First-principles data

Crystal & Space group & Functional & Remark & ΔH$_{mix}$ relative to MgSc$_2$Se$_4$ (I41/amd) and ZnSc$_2$Se$_4$ (I41/amd) [meV per atom] \\
\hline
magnesium zinc scandium selenide (MgZnSc$_4$Se$_8$) & F$\bar{4}$3m & PBE0 & doubtful: it includes the strain energy of another functional's geometry & 0.940 \\